crystal, symmetry, case, functional, remark, result
orthorhombic Ta₂CN, "Cmc2₁, no. 36", "(110) face, film thickness 4.1 Å", r2SCAN+rVV10, -, workfunction 3.16 eV
WMoSeTe₃, -, freestanding sheet, GGA-PBEsol, -, calculated largest energy gap near the Fermi level 1.171 eV; calculated occupied-unoccupied gap 1.171 eV
chalcopyrite lithium aluminum ditelluride, -, "(110) face, film thickness 6.7 Å", TASK, -, ionization energy 5.92 eV
Co3PtAl4, Im-3m, -, LDA, doubtful: it includes the strain energy of another functional's geometry, "energy of mixing ΔE_mix (reference states: CoAl and PtAl, both in space group Pm-3m) 51.02 meV per atom"
trigonal Hf₄Sb₂AsP, "P-3m1, no. 164", "neutral arsenic-on-antimony antisite defect (AsSb), 32 atoms per supercell, pure elements as reference", GGA-PBEsol, -, E_form -0.66 eV
trigonal V₄Cr₂Mn₃, "P-3m1, no. 164", "neutral vanadium monovacancy (v_V) (next to 3 Cr, 7 Mn and 4 V), 36 atoms per supercell, pure elements as reference", MACE-MPA-0 (machine-learned potential), -, E_form 2.94 eV
tetragonal SrCrF₄, "I4/mcm, no. 140", "neutral fluorine monovacancy (VF), 24-site supercell", r²SCAN, -, calculated largest energy gap near the Fermi level 1.355 eV; calculated occupied-unoccupied gap 1.355 eV
Ta4Rh, I4/m, "(110) surface, 5.0 Å film", GGA-PBEsol, -, surface energy σ 3.51 J/m2
trigonal Cs₃H₂Br, "P-3m1, no. 164", "neutral hydrogen self-interstitial (Hᵢ), 24 atoms per supercell, pure elements as reference", optB88-vdW, doubtful: it includes the strain energy of another functional's geometry, E_form 1.20 eV
orthorhombic Cu₂SiTe₃, "Fdd2, no. 43", "(010) face, film thickness 18.7 Å", GGA-PBEsol, -, surface energy σ 0.40 J/m2
cadmium silicon diphosphide chalcopyrite, -, "vanadium replacing cadmium, 1 out of 10", GGA-PBEsol, -, substitutional energy 0.98 eV
monoclinic Cu₂CdIn₂Se₅, "Cm, no. 8", -, HSE12, -, calculated lowest direct band-gap energy E_dir 0.907 eV; harmonic mean of the directional hole effective masses 0.299 m_e
indium(III) phosphide, -, "thin film exposing the (110) face, ca. 10 Å thick, outermost phosphorus exchanged for arsenic", rMS-RPBEl, -, calculated lowest direct band-gap energy E_dir 1.277 eV
rhombohedral YScAsSe, "R3m, no. 160", -, LDA, -, DOS within ~0.4 eV of E_F 0.469 states/eV per atom
trigonal Co₃PtNi₂, "P3m1, no. 156", "(11-20) face, film thickness 7.7 Å", GGA-PBEsol, -, surface energy σ 2.42 J/m2
HfTi4MoN6, C2/m, -, r2SCAN+rVV10, -, average volume per atom 9.9 A^3/atom